crystal; space group; system; functional; remark; bulk modulus B [GPa]; experiment
alpha-ZrSi; Pnma; -; r2SCAN; -; 149; -
orthorhombic magnesium zinc selenide (Mg5ZnSe6); Cmmm, #65; -; PBE; -; 62; -
rhombohedral SnSi4C5; R3m, #160; -; PET-MAD-S 1.6 (machine-learned potential); -; 196; -
trigonal gallium aluminum phosphide (GaAlP2); P3m1, #156; using the GaAlAs2 cell parameters; SevenNet-l3i5+D3(BJ) (machine-learned potential); -; 45; -
tetragonal lutetium rhodium arsenide (LuRh2As2); P4/nmm, #129; -; MACE-MPA-0 (machine-learned potential); doubtful: it relaxed to a cell whose proportions differ from the given one's by over 8%; 122; -
rock-salt ZrN; Fm-3m; -; PBE; -; 250; bulk modulus = 248 GPa
cubic intermetallic Ca3Sr; Pm-3m, #221; -; optB88-vdW; -; 15; -
cubic gold oxide (AuO2); Fd-3m, #227; -; MACE-MPA-0 (machine-learned potential); -; 99; -
CsCl-type LiAg; Pm-3m; -; PBE; -; 43; -
Cs2SnPbI6; P4/m; -; PET-OMat-S (machine-learned potential); -; 15; -
rhombohedral zinc zirconium bromide (ZnZrBr6); R-3, #148; -; PET-OMat-S (machine-learned potential); -; 20; -
orthorhombic Al3BP2As2; Pmm2, #25; -; LDA; -; 92; -
B3 MgTe; -; -; revPBE+D3(BJ); -; 39; -
rutile TiO2; P42/mnm; -; GFN1-xTB (tight binding); -; 145; bulk modulus = 203 GPa (rutile, powder, isothermal, K' assumed 4, cubic anvil press XRD)
rhombohedral CdGeN2; R3m, #160; -; PET-OMAD-S (machine-learned potential); -; 127; -
ScYN2; P4/mmm; -; LDA; -; 198; -
Ca3Ag3PBi2; P-6; -; r²SCAN+D3(BJ); -; 60; -
tetragonal intermetallic Fe6PtPd; P4/mmm, #123; -; PET-OMat-S (machine-learned potential); -; 124; -
rhombohedral SnSiC2; R3m, #160; -; PET-MAD-S 1.6+D3(BJ) (machine-learned potential); -; 176; -
B2 RhY; -; -; PBEsol; -; 122; -
rhombohedral thallium gold phosphide (TlAuP2); R3m, #160; -; MACE-MPA-0 (machine-learned potential); -; 55; -
tetragonal barium tin hafnium oxide (Ba3SnHf2O9); P4/mmm, #123; -; MACE-MPA-0 (machine-learned potential); -; 149; -
monoclinic hafnium tantalum niobium carbide (HfTa2NbC4); Cm, #8; -; PET-MAD-S 1.6 (machine-learned potential); -; 251; -
half-Heusler PdScSb; -; -; MACE-MPA-0 (machine-learned potential); -; 96; -